1. amorphous InGaZnO4 of low density (4.75 g/cm³), Zn atom (bonded to 4 O; 2.66 Å from the defect) at interstitial H (charge -1; as H on metal; nearest metals Ga at 1.6 Å, In at 2.3 Å, Zn at 2.7 Å, Ga at 3.0 Å and Ga at 3.0 Å): r²SCAN (remark: such values missed their lab check; a learned potential made the glass; usually not the lowest form at this charge; includes a lasting rearrangement of the glass) C_Q(⁶⁷Zn) -14.8 MHz, asymmetry η_Q of the quadrupole coupling tensor 0.40